DFT results

We ran r2SCAN on Sc-doped Σ11 (113)[1-10] symmetric tilt grain boundary in fcc Rh (lowest-energy site, one solute atom per 0.84 nm²) and found that its smallest Sc-Rh spacing around the Sc solute is 2.70 angstrom, its Bader charge of the Sc solute is 1.60 e and its Sc solute Voronoi volume is 15.0 Å³.